DFT results

- RbCaI₃ (Pnma), temperature: 300: Boltzmann equation in PET-MAD, on a structure that the potential relaxed and DFT didn't mean lattice thermal conductivity at 300 K by the Boltzmann equation in a learned potential 0.37 W/(m K), lattice thermal conductivity in its best direction at 300 K by the Boltzmann equation in a learned potential 0.41 W/(m K), lattice thermal conductivity in its worst direction at 300 K by the Boltzmann equation in a learned potential 0.32 W/(m K), ratio of the best direction's lattice thermal conductivity to the worst's at 300 K by the Boltzmann equation in a learned potential 1.28, mean lattice thermal conductivity with one isotope of each element at 300 K by the Boltzmann equation in a learned potential 0.37 W/(m K), mean width of the phonons, as a share of their frequency, at 300 K by the Boltzmann equation in a learned potential 7.1 %
- CuGa₃P₂S₂ (Pmn2₁), temperature: 300: Boltzmann equation in PET-MAD, on a structure that the potential relaxed and DFT didn't mean lattice thermal conductivity at 300 K by the Boltzmann equation in a learned potential 14.62 W/(m K), lattice thermal conductivity in its best direction at 300 K by the Boltzmann equation in a learned potential 15.74 W/(m K), lattice thermal conductivity in its worst direction at 300 K by the Boltzmann equation in a learned potential 13.46 W/(m K), ratio of the best direction's lattice thermal conductivity to the worst's at 300 K by the Boltzmann equation in a learned potential 1.17, mean lattice thermal conductivity with one isotope of each element at 300 K by the Boltzmann equation in a learned potential 14.74 W/(m K), mean width of the phonons, as a share of their frequency, at 300 K by the Boltzmann equation in a learned potential 1.7 %